1. La3GaSe6 in Cmc21: HSE06 computed electronic band gap 2.53 eV